Computed values

- tetragonal rutile SnO$_2$, Cd substituting for Sn (CdSn), M$_{tot}$ = 2 μ_B at q = 0, M$_{tot}$ = 1 μ_B at q = -1: HISS (remark: such barriers missed their lab check, and real ones can be far lower) Marcus capture barrier (electron capture at charge 0) 0.28 eV, Marcus capture barrier (hole capture at charge -1) 0.03 eV
- wurtzite GaN, F-H pair (F$_{i}$–H$_{i}$), M$_{tot}$ = 1 μ_B at q = +1, M$_{tot}$ = 0 μ_B at q = 0, metastable state at q = 0: DD-r2SCAN (remark: the same atoms are lower as another defect; from an extrapolated curve; such barriers missed their lab check, and real ones can be far lower) Marcus capture barrier (electron capture at charge +1) 0.19 eV, classical capture barrier from the configuration-coordinate curves (hole capture at charge 0) 0.39 eV, Marcus capture barrier (hole capture at charge 0) 0.22 eV
- zinc blende InP in F$\bar{4}$3m, No. 216, P self-interstitial (P$_{i}$), M$_{tot}$ = 0 μ_B at q = +3, M$_{tot}$ = 1 μ_B at q = +2: HISS (remark: one charge is never the lowest (negative U); one vibration describes it poorly; such barriers missed their lab check, and real ones can be far lower) Marcus capture barrier (electron capture at charge +3) 0.13 eV, classical capture barrier from the configuration-coordinate curves (hole capture at charge +2) 0.08 eV, Marcus capture barrier (hole capture at charge +2) 0.07 eV
- diamond cubic Si, Al-Zn pair (AlSi–ZnSi), M$_{tot}$ = 1 μ_B at q = 0, M$_{tot}$ = 0 μ_B at q = -1: HSE06 hybrid DFT (remark: such barriers missed their lab check, and real ones can be far lower) Marcus capture barrier (hole capture at charge -1) 0.08 eV